PBEsol predicts that InSc4N5 (space group I4/m, tetragonal) has a direction-averaged hole mass mh (harmonic mean) of 0.433 m_e. LAK predicts that Si2SnGe (space group C2/m, monoclinic) has a mean carrier speed at the Fermi energy of 9.123 10⁵ m/s.